Calculated properties

- Si at the coincidence-site-lattice interface Ru(0001)/β-Si3N4(0001), most stable site, one solute atom per 1.58 nm², matched at 25:3 surface cells, rotated by 30°, Si3N4 strained by 2.6% and 2.6%: r2SCAN meta-GGA (remark: an idealized interface, with no sites tried inside the Si3N4) nearest Ru neighbor distance of the Si solute 2.50 Å, nearest N neighbor distance of the Si solute 3.29 Å, atoms-in-molecules (AIM) charge of the Si solute atom 0.44 e, V_Vor(Si solute) 14.8 Å^3
- Si substituting for Al at the Σ9 (221)[1-10] symmetric tilt grain boundary in CsCl-type RuAl, most stable site, one solute atom per 0.80 nm²: r2SCAN meta-GGA nearest Ru neighbor distance of the Si solute 2.27 Å, nearest Al neighbor distance of the Si solute 2.75 Å, atoms-in-molecules (AIM) charge of the Si solute atom 0.70 e, V_Vor(Si solute) 12.3 Å^3
- Si at the coincidence interface of Ru(0001) with bcc Ta(110), most stable site, one solute atom per 0.76 nm², matched at 6:5 surface cells, rotated by 19.5°, Ta strained by 0.2% and -1.8%: r2SCAN meta-GGA (remark: an idealized interface, with no sites tried inside the Ta) nearest Ru neighbor distance of the Si solute 2.48 Å, nearest Ta neighbor distance of the Si solute 2.70 Å, atoms-in-molecules (AIM) charge of the Si solute atom 0.09 e, V_Vor(Si solute) 14.0 Å^3